{"compound": "amorphous LaAlO₃ network", "system": "reaction La-O + CH3OH → La-OCH3 + H-O of one molecule with one La-O bond, one representative site: d(La–O) = 2.68 Å, attacked La neighbors 6 O, leaving O neighbors 1 Al + 3 La, ∠La–O–X = 92°, 100°, 141° from this bond", "method": "PBE0-D3(BJ) on r2SCAN+rVV10 geometries", "remark": "a learned potential made the glass; the attacked bond doesn't fully break", "calculated gap of the cell at Γ (at the transition state) [eV]": 5.79, "calculated gap of the cell at Γ (in the product) [eV]": 5.80}
{"compound": "amorphous InGaZnO₄ network", "system": "reaction Ga-O + NH3 → Ga-NH2 + H-O of one molecule with one Ga-O bond, attack on Ga with 5 O ligands, at one bond of length 1.91 Å selected for a low TS, leaving O attached to 2 Ga and 1 In at 104° and 105° relative to the bond", "method": "PBE0-D3(BJ) on r2SCAN+rVV10 geometries", "remark": "a learned potential made the glass", "calculated gap of the cell at Γ (before the molecule comes) [eV]": 3.34, "calculated gap of the cell at Γ (with the molecule beside it, before it reacts) [eV]": 3.42, "calculated gap of the cell at Γ (at the transition state) [eV]": 3.19, "calculated gap of the cell at Γ (in the product) [eV]": 3.26}
{"compound": "amorphous La2Si2O7", "system": "reaction La-O + H2S → La-SH + H-O of one molecule with one La-O bond, at one 2.51 Å bond picked as typical, with the attacked La bonded to 8 O, and the leaving O to 1 Si and 3 La at angles of 103°, 106° and 118° to the bond", "method": "PBE0-D3(BJ) on r2SCAN+rVV10 geometries", "remark": "a learned potential made the glass; the molecule splits at another bond first; the attacked bond doesn't fully break", "calculated gap of the cell at Γ (in the product) [eV]": 5.94}
{"compound": "amorphous GeSe", "system": "reaction Ge-Ge + NH3 → Ge-NH2 + H-Ge of one molecule with one Ge-Ge bond, at one 2.6 Å bond picked as typical, with the attacked Ge bonded to 3 Se and 1 Ge, and the leaving Ge to 2 Se and 1 Ge at angles of 94° and 103° to the bond", "method": "PBE0-D3(BJ) on r2SCAN+rVV10 geometries", "remark": "a learned potential made the glass; the attacked bond doesn't fully break", "calculated gap of the cell at Γ (at the transition state) [eV]": 1.98, "calculated gap of the cell at Γ (in the product) [eV]": 1.97}
{"compound": "amorphous Si₃₆F₈O₆₈ representing fluorosilicate glass (SiOF) with 7 at.% F", "system": "reaction Si-O + HBr → Si-Br + H-O of one molecule with one Si-O bond, one reaction site chosen for its low-lying saddle point, scissile bond 1.62 Å, target Si with a first shell of 1 F and 3 O, leaving O shared by 2 Si at an angle of 122°", "method": "PBE0-D3(BJ) on r2SCAN+rVV10 geometries", "remark": "the glass is a bond-switching model", "calculated gap of the cell at Γ (before the molecule comes) [eV]": 8.41, "calculated gap of the cell at Γ (with the molecule beside it, before it reacts) [eV]": 7.03}
{"compound": "borophosphosilicate glass (BPSG) with 3 B and 2 P atoms per 14 Si atoms (Si₂₈B₆P₄O₇₅ cell)", "system": "reaction B-O + H2S → B-SH + H-O of one molecule with one B-O bond, one reaction site chosen for a low transition state: 1.37 Å bond, attacked B 3-fold coordinated by O, leaving O linked to 1 B and 1 Si at 118° from the bond", "method": "r2SCAN+rVV10", "remark": "the glass is a bond-switching model; the attacked bond doesn't fully break", "calculated gap of the cell at Γ (in the product) [eV]": 4.21}
{"compound": "amorphous WO3", "system": "reaction W-O + HF → W-F + H-O of one molecule with one W-O bond, at one 1.76 Å bond picked for a low product, with the attacked W bonded to 5 O, and the leaving O to 2 W at an angle of 126° to the bond", "method": "PBE0-D3(BJ) on r2SCAN+rVV10 geometries", "remark": "a learned potential made the glass; its cells are open ones, with large voids", "calculated gap of the cell at Γ (before the molecule comes) [eV]": 4.34}
{"compound": "amorphous Zn₂SiO₄ network", "system": "reaction Zn-O + HF → Zn-F + H-O of one molecule with one Zn-O bond, single 2.01 Å bond chosen for low E_TS, 4 O around the attacked Zn, 1 Si and 3 Zn around the leaving O, whose other bonds make 106°, 112° and 113° with this one", "method": "r2SCAN+rVV10", "remark": "a learned potential made the glass", "calculated gap of the cell at Γ (before the molecule comes) [eV]": 2.72}
{"compound": "amorphous SiBCN with 8 at.% H (Si₂₈B₂₄N₅₄C₈H₁₀ model)", "system": "reaction Si-N + CH3OH → Si-OCH3 + H-N of one molecule with one Si-N bond, scission of a representative 1.75 Å bond, with 4 N around the attacked silicon and 3 Si around the leaving nitrogen, whose other bonds lie 99° and 125° from it", "method": "r2SCAN+rVV10", "remark": "the glass is a bond-switching model; this glass's gap and easiest reactions may be those of defects", "calculated gap of the cell at Γ (before the molecule comes) [eV]": 2.25, "calculated gap of the cell at Γ (with the molecule beside it, before it reacts) [eV]": 2.27}